Crystal, Space group, Case, Functional, Remark, Result
monoclinic Cu2SnS3, -, -2% biaxial strain in the (001) plane, PET-MAD-S 1.6 (machine-learned potential), -, "E_strained − E_unstrained 6.936 meV/atom; average in-plane normal stress (+ tensile, − compressive) -2.802 GPa"
orthorhombic Sr2HfTiO6, Amm2, -3% biaxial strain in the (100) plane, GGA-PBE, -, "E_strained − E_unstrained 20.83 meV/atom; average in-plane normal stress (+ tensile, − compressive) -8.991 GPa"
layered perovskite Sr2RuO4, -, -0.8% biaxial strain in the (001) plane, MACE-MPA-0 (machine-learned potential), -, "E_strained − E_unstrained 1.061 meV/atom; average in-plane normal stress (+ tensile, − compressive) -1.569 GPa"
orthorhombic SrPbZr2O6, Pmm2, "+1.6% biaxial strain in the (010) plane, other dimensions held", GGA-PBE, -, "E_strained − E_unstrained 5.673 meV/atom; average in-plane normal stress (+ tensile, − compressive) 3.832 GPa"
1T-TiS2, -, +1% biaxial strain in the (0001) plane, r2SCAN+rVV10, -, "E_strained − E_unstrained 1.834 meV/atom; average in-plane normal stress (+ tensile, − compressive) 1.778 GPa"
InGa5N6, Cm, -2% biaxial strain in the (001) plane, PET-OMat-S (machine-learned potential), -, "E_strained − E_unstrained 9.792 meV/atom; average in-plane normal stress (+ tensile, − compressive) -6.429 GPa"
orthorhombic GeSiO4, Cmmm, -1% uniaxial strain along [100], GGA-PBE, -, E_strained − E_unstrained 1.371 meV/atom; uniaxial stress (tension positive) -4.553 GPa
baddeleyite-type HfO2, -, +3% biaxial strain in the (001) plane, PET-OMat-S (machine-learned potential), -, "E_strained − E_unstrained 24.74 meV/atom; average in-plane normal stress (+ tensile, − compressive) 10.93 GPa"
monoclinic Al12Sb3PAs8, Cm, +1% biaxial strain in the (001) plane, PET-OMAD-S (machine-learned potential), -, "E_strained − E_unstrained 1.675 meV/atom; average in-plane normal stress (+ tensile, − compressive) 1.097 GPa"
monoclinic Sc2GeSiO7, Cm, +0.8% biaxial strain in the (001) plane, HSE, doubtful: it includes the strain energy of another functional's geometry, E_strained − E_unstrained -0.170 meV/atom
rhombohedral Na5Cl4Br, R-3m, -2.4% biaxial strain in the (0001) plane, PET-MAD-S 1.6+D3(BJ) (machine-learned potential), -, "E_strained − E_unstrained 4.126 meV/atom; average in-plane normal stress (+ tensile, − compressive) -1.258 GPa"
TiNiAl2, I4/mmm, "+4.5% uniaxial strain along [001], other dimensions held", MACE-MPA-0 (machine-learned potential), -, E_strained − E_unstrained 14.84 meV/atom; uniaxial stress (tension positive) 7.051 GPa
monoclinic GeSiN2O, Cm, -1.5% biaxial strain in the (001) plane, r²SCAN, -, "E_strained − E_unstrained 5.375 meV/atom; average in-plane normal stress (+ tensile, − compressive) -4.545 GPa"
CsRbGe2Cl6, Pm, -0.8% uniaxial strain along [100], SevenNet-0 (machine-learned potential), -, E_strained − E_unstrained 0.080 meV/atom; uniaxial stress (tension positive) -0.092 GPa
MnFeCoNi5, Pmm2, +1.2% biaxial strain in the (001) plane, MEAM (force field), -, "E_strained − E_unstrained 2.399 meV/atom; average in-plane normal stress (+ tensile, − compressive) 2.786 GPa"
spinel Mg2GeO4, -, "+2% biaxial strain in the (110) plane, other dimensions held", rigid-ion Morse (force field), -, "E_strained − E_unstrained 9.809 meV/atom; average in-plane normal stress (+ tensile, − compressive) 7.187 GPa"
rhombohedral MnCo3, R-3m, -0.5% biaxial strain in the (0001) plane, SevenNet-0 (machine-learned potential), -, "E_strained − E_unstrained 0.664 meV/atom; average in-plane normal stress (+ tensile, − compressive) -2.166 GPa"
tetragonal KMgBi, P4/nmm, +0.75% shear strain between [100] and [001], GGA-PBEsol, -, E_strained − E_unstrained 0.058 meV/atom; shearing stress (τ) 0.074 GPa
rhombohedral In2SbBi, R3m, +1.6% biaxial strain in the (0001) plane, PET-OMAD-S (machine-learned potential), -, "E_strained − E_unstrained 4.421 meV/atom; average in-plane normal stress (+ tensile, − compressive) 1.218 GPa"
trigonal Ti2Si3C5, P3m1, +1.6% uniaxial strain along [1-100], MACE-MPA-0 (machine-learned potential), -, E_strained − E_unstrained 2.489 meV/atom; uniaxial stress (tension positive) 4.309 GPa
hexagonal Ta5N6, P6_3/mcm, +0.8% uniaxial strain along [11-20], PET-OMat-S (machine-learned potential), -, E_strained − E_unstrained 0.843 meV/atom; uniaxial stress (tension positive) 3.133 GPa
beta-NaFeO2-type ZnGeN2, -, +3% biaxial strain in the (001) plane, GGA-PBEsol, -, E_strained − E_unstrained 22.27 meV/atom
Heusler LuCu2In, -, +0.75% shear strain between [110] and [001], PET-MAD-S 1.6 (machine-learned potential), -, E_strained − E_unstrained 0.169 meV/atom; shearing stress (τ) 0.433 GPa
orthorhombic Ba2SrTi3O9, Cmmm, -1.5% biaxial strain in the (001) plane, GGA-PBEsol, -, "E_strained − E_unstrained 6.726 meV/atom; average in-plane normal stress (+ tensile, − compressive) -5.878 GPa"